First-principles data

Q: What does r²SCAN+rVV10 give for the reaction GeH4(g) → GeH3* + H* (dissociative adsorption; GeH3 goes to the Ge atom and H to the Si atom) at the two atoms of one dimer (bare Si and bare Ge) on clean Si(001)-2×1 (2.36 nm² cell) (remark: not checked against measurements)?
A: The energy of adsorption before reaction, with negative values for bound states is -0.53 eV and the energy of the product relative to the separated reactants is -2.10 eV.

Task: estimate the RPBE//r²SCAN+rVV10 result for the reaction GeH4(g) + H* → GeH3* + H2(g) (exchange with a surface group; the molecule's Ge atom gives one of its own H atoms to the leaving group, and takes the surface's) at a surface Si atom on hydrogen-terminated Si(110) surface (1.25 nm² slab cell) (remark: not checked against measurements).
Answer: energy of adsorption before reaction, with negative values for bound states 0.09 eV, energy of the separated products relative to the separated reactants 0.09 eV, E(adsorbed products) − E(separated reactants), before desorption 0.11 eV and desorption energy of the gaseous product -0.01 eV

Q: What does rev-vdW-DF2//r²SCAN+rVV10 give for the reaction AsH3(g) → AsH2* + H* (dissociative adsorption) at the two atoms of one dimer (bare Si and bare Si) on clean Si(001)-2×1, with one C atom just under the site (2.36 nm² cell) (remark: not checked against measurements)?
A: The energy of adsorption before reaction, with negative values for bound states is -0.70 eV and the energy of the product relative to the separated reactants is -2.45 eV.

Q: What does RPBE//r²SCAN+rVV10 give for the etch step (*O)3Ge(OH) + HCl(g) → (*O)3GeCl + H2O(g) (HCl replacing OH; Ge in place of the reacting Si atom) on α-cristobalite SiO₂ cut along the (101) plane and hydroxylated to 4.9 Q³ Si–OH groups per nm² (periodic slab with a lateral area of 1.63 nm²) (remark: not checked against measurements)?
A: The energy change on adsorption of the intact reactant (negative if bound) is -0.11 eV, the ΔE_rxn with reactants and products at infinite separation is -0.19 eV, the reaction energy E_rxn (separated reactants to separated products, best of the sites sampled) is -0.24 eV, the reaction energy ΔEr (free reactants to adsorbed products, desorption excluded) is -0.23 eV and the desorption energy of the gas-phase product is 0.04 eV.

Q: What does rev-vdW-DF2//r²SCAN+rVV10 give for the reaction aniline → NHPh* + H* (dissociative adsorption) on adsorbate-free W(110) (1.13 nm² slab cell) (remark: not checked against measurements)?
A: The energy of adsorption before reaction, with negative values for bound states is -3.20 eV, the energy of the product relative to the separated reactants is -3.30 eV and the ΔE_rxn from the separated reactants to the product, at the most favourable site found is -3.72 eV.

Q: What does rev-vdW-DF2//r²SCAN+rVV10 give for the reaction O-Hf(NEtMe)3* + H2O → O-Hf(NEtMe)2(OH)* + HNEtMe (co-reactant's ligand exchange; following O-H* + Hf(NEtMe)4 → O-Hf(NEtMe)3* + HNEtMe; the grafted Hf is bonded to two O and one OH of the surface) on hydroxylated monoclinic HfO₂(001) with 7.6 bridging OH/nm² (1.06 nm² slab cell) (remark: not checked against measurements)?
A: The energy of adsorption before reaction, with negative values for bound states is -0.85 eV, the energy of the separated products relative to the separated reactants is -0.42 eV, the E_rxn at the most stable site found (separated products vs. separated reactants) is -1.20 eV, the E(adsorbed products) − E(separated reactants), before desorption is -0.94 eV and the desorption energy of the gaseous product is 0.52 eV.

Task: estimate the rev-vdW-DF2//r²SCAN+rVV10 result for the reaction GeH4(g) → GeH3* + H* (dissociative adsorption) at the two atoms of one dimer (bare Ge and bare Ge) on otherwise Cl-covered Ge(001)-2×1 (2.56 nm² cell) (remark: not checked against measurements).
Answer: energy of adsorption before reaction, with negative values for bound states -0.59 eV and ΔE_rxn from the separated reactants to the product, at the most favourable site found -1.48 eV

Task: estimate the r²SCAN+rVV10 result for the etch step (*N)2(*NH)SiF + HCOOH(g) → (*N)2SiF(OCHO)···*NH2 (HCOOH adding across the Si-N back bond (to *NH)) on β-Si₃N₄(0001) with a NH₂ coverage of 6.0 nm⁻² and a NH coverage of 6.0 nm⁻² (lateral cell area of 1.50 nm²) (remark: not checked against measurements).
Answer: energy of adsorption before the reaction step (negative if bound) -0.70 eV, E(product) − E(separated reactants) 0.36 eV and ΔE (separated reactants → product, best site) 0.31 eV